[G0W0@ωB97X-D3(BJ)//ωB97X-D3(BJ)] gaseous AlCl(OSiMe3), name: chloro(trimethylsiloxo)aluminium (remark: not checked against measurements): binding energy of occupied level 1, counted from the highest, with levels of like energy grouped = 8.8 eV, binding energy of occupied level 2, counted from the highest, with levels of like energy grouped = 10.6 eV, binding energy of occupied level 3, counted from the highest, with levels of like energy grouped = 12.0 eV, binding energy of occupied level 4, counted from the highest, with levels of like energy grouped = 12.7 eV, binding energy of occupied level 5, counted from the highest, with levels of like energy grouped = 13.3 eV, binding energy of occupied level 6, counted from the highest, with levels of like energy grouped = 13.7 eV
[G0W0@ωB97X-D3(BJ)//ωB97X-D3(BJ)] gaseous TaOF, name: fluorooxotantalum (remark: not checked against measurements; spin-contaminated): binding energy of occupied level 1, counted from the highest, with levels of like energy grouped = 8.3 eV, binding energy of occupied level 2, counted from the highest, with levels of like energy grouped = 12.7 eV, binding energy of occupied level 3, counted from the highest, with levels of like energy grouped = 12.9 eV, binding energy of occupied level 4, counted from the highest, with levels of like energy grouped = 13.0 eV, binding energy of occupied level 5, counted from the highest, with levels of like energy grouped = 15.9 eV, binding energy of occupied level 6, counted from the highest, with levels of like energy grouped = 16.7 eV
[G0W0@ωB97X-D3(BJ)//ωB97X-D3(BJ)] gaseous Ge(SH), name: (sulfanyl)germanium (remark: not checked against measurements): binding energy of occupied level 1, counted from the highest, with levels of like energy grouped = 7.5 eV, binding energy of occupied level 2, counted from the highest, with levels of like energy grouped = 10.2 eV, binding energy of occupied level 3, counted from the highest, with levels of like energy grouped = 10.4 eV, binding energy of occupied level 4, counted from the highest, with levels of like energy grouped = 13.4 eV, binding energy of occupied level 5, counted from the highest, with levels of like energy grouped = 13.8 eV, binding energy of occupied level 6, counted from the highest, with levels of like energy grouped = 15.7 eV
[G0W0@ωB97X-D3(BJ)//ωB97X-D3(BJ)] gaseous Cu(acac)(OH2), name: (acetylacetonato)(aqua)copper (remark: not checked against measurements): binding energy of occupied level 1, counted from the highest, with levels of like energy grouped = 7.4 eV, binding energy of occupied level 2, counted from the highest, with levels of like energy grouped = 8.1 eV, binding energy of occupied level 3, counted from the highest, with levels of like energy grouped = 8.8 eV, binding energy of occupied level 4, counted from the highest, with levels of like energy grouped = 9.1 eV, binding energy of occupied level 5, counted from the highest, with levels of like energy grouped = 10.1 eV, binding energy of occupied level 6, counted from the highest, with levels of like energy grouped = 10.6 eV